Br4KOOs (space group C2/m) by r2SCAN+rVV10 → DOS near E_F (about ±0.2 eV) 0.540 states/eV per atom, spin polarisation in the vicinity of the Fermi level -46.35 %, maximum local spin moment 0.361 μ_B
Heusler Ru2SiTi, (110) slab, t_film = 14.7 Å by DFT-PBEsol → surface energy γ 2.77 J m⁻²
AgSi2SrZn (space group I-4m2), (100) slab, t_film = 4.3 Å by HSE03 (remark: doubtful) → DOS near E_F (about ±0.2 eV) 0.298 states/eV per atom
AuSn2Bi (space group R-3m) by rMS-RPBEl → theoretical band gap 0.00 eV
PbS3Sn (space group Pnma), (010) slab, t_film = 3.9 Å by DFT-PBEsol → surface energy γ 0.22 J m⁻²
Ca2Pd3AgSb4 (space group P-4m2), neutral Ca-on-Pd antisite (5-fold site), 30-atom cell by v2-sregTM → DOS near E_F (about ±0.4 eV) 0.414 states/eV per atom
MgN4Sc2Sn (space group Pmm2) by DFT-r2SCAN → unit-cell parameter a 3.640 Å, unit cell dimension b 4.524 Å, cell parameter along the c axis 6.457 Å
Rh6VZr (space group P4/mmm), molybdenum substituting for vanadium, 1/4 substitution by BEEF-vdW (remark: doubtful: it includes the strain energy of another functional's geometry) → energy of substitution 0.42 eV
Ca2Rh4InSb3 (space group C222) by DFT-r2SCAN → DOS near E_F (about ±0.4 eV) 0.555 states/eV per atom
Rb2TiBr4I2 (space group C2/m), (001) surface, 12.4 Å film by SCAN+rVV10 → E_vac − E_VBM 6.12 eV
Al2InN4Y (space group P3m1), neutral indium interstitial, (0001) biaxial strain ε = +3% (indexed on the ordered crystal's axes), 32 atoms per cell by OFR2 (remark: doubtful: the moment doesn't fit the electron count, so bands are partly filled on this k-mesh) → net spin magnetic moment per cell 0.741 μ_B, maximum local spin moment 0.085 μ_B
AlHf4P (space group P4/mcc) by DFT-PBEsol → heat of formation -0.69 eV per atom
AgMg4PdPt2 (space group R-3m) by DFT-r2SCAN → atomic volume 16.1 A^3/atom
Ag5Ca2Zn5 (space group Pmmm), neutral calcium-on-silver antisite defect (next to 5 Ag, 3 Ca and 4 Zn), 24-atom simulation cell by r2SCAN+rVV10 → DOS near E_F (about ±0.4 eV) 0.404 states/eV per atom
Sc3Cu2Al7 (space group C2/m) by r2SCAN-L → DOS near E_F (about ±0.4 eV) 0.409 states/eV per atom
Cd5S3Se3Zn (space group Cm), neutral cadmium vacancy (site 4 of 5), 24-atom simulation cell by DFT-r2SCAN → average displacement of first-nearest-neighbor atoms away from the defect site -0.094 Å, largest host-atom relaxation distance 0.208 Å